Computed values

HfTiSiGe (Pmm2), at the lattice parameters of TiTaSiGe
functional: PBEsol
nearest-neighbor distance averaged over all atoms: 2.574 Å
mean Hf-site bond distance (CN = 12): 2.842 Å

TaAlO<sub>4</sub> (C2/m), +3% [010] uniaxial strain
functional: PBE
largest Al–ligand distance in the first coordination shell: 2.009 Å
mean ε<sub>trans</sub>: -0.717 %

Ni<sub>3</sub>PdCo<sub>2</sub>Mn<sub>2</sub> (Pmm2)
functional: WC
mean density of states in a window of roughly ±0.2 eV centred on E<sub>F</sub>: 1.230 states/eV per atom
spin polarisation near the Fermi level: 12.20 %
maximum local spin moment: 3.412 μB

Fe<sub>3</sub>Ti<sub>3</sub>B (Fd-3m)
functional: PBE
mean atomic volume: 13.0 Å^3/atom

Si2CGe (P3m1), +1% biaxial strain in the (0001) plane
functional: GFN1-xTB (tight binding)
mean density of states in a window of roughly ±0.2 eV centred on E<sub>F</sub>: 0.158 states/eV per atom
average Fermi velocity: 2.780 10⁵ m/s
strain energy: 1.996 meV atom⁻¹
⟨σ<sub>∥</sub>⟩ (tension positive): 1.802 GPa

AlCuLi<sub>2</sub>N<sub>2</sub> (Pmn2<sub>1</sub>)
functional: PBE
ΔE<sub>f</sub>: -0.46 eV per atom

HfWSe2Te2 (P2/m)
functional: MACE-MPA-0 (machine-learned potential)
mean atomic volume: 25.9 Å^3/atom

NiO2, sheet, +1.5% biaxial strain in its plane
functional: PW91
ionization potential (IP): 8.15 eV

ZnMg<sub>3</sub>Te<sub>4</sub> (Pm-3m)
functional: PBEsol
remark: doubtful
mean density of states in a window of roughly ±0.2 eV centred on E<sub>F</sub>: 0.176 states/eV per atom

In<sub>6</sub>GaP<sub>7</sub> (R3m), -0.8% isotropic strain within the (0001) plane
functional: PET-OMat-S (machine-learned potential)
mean atomic volume: 25.4 Å^3/atom

β-SiC, +1.5% isotropic strain within the (001) plane
functional: GFN1-xTB (tight binding)
frequency of the lowest Γ-point optical mode (negative values denote imaginary frequencies): 666.2 cm^-1

VHf2NbC4 (Pmmm), -3% biaxial strain in the (001) plane
functional: MACE-MPA-0 (machine-learned potential)
mean atomic volume: 11.0 Å^3/atom